Compound	Symmetry	Case	Theory	Result
InSb2O4Br	P4/mmm	-	DFT-r2SCAN	lattice constant a 3.737 Å; lattice constant c 9.077 Å; density 6.581 g/cm³; mean distance to the nearest neighbour 2.325 Å
GaSbNP	P3m1	on the lattice of GaAlNP	MS2	density of states within about 0.2 eV of the Fermi level 0.215 states/eV per atom